trigonal SnGeSe<sub>4</sub> (space group No. 164), aluminum dopant on a germanium site, 1 in 4 by PBE+D3(BJ) => length of lattice vector a 3.756 Å, lattice parameter c 11.40 Å, average nearest-neighbor distance at the 6-coordinate dopant site 2.586 Å, volume change per atom -1.987 %
orthorhombic Mo<sub>3</sub>Al<sub>5</sub> (space group No. 47) by DFT (PBEsol) => length of lattice vector a 3.571 Å, b-axis length 4.128 Å, lattice parameter c 8.086 Å
monoclinic Nb<sub>2</sub>Mo<sub>2</sub>Se<sub>5</sub>Te<sub>3</sub> (space group No. 6) by PBE+D3(BJ) => length of lattice vector a 5.944 Å, b-axis length 3.422 Å, lattice parameter c 13.03 Å
trigonal HfNbN<sub>2</sub> (space group No. 164) by DFT-LDA => length of lattice vector a 3.019 Å, lattice parameter c 10.83 Å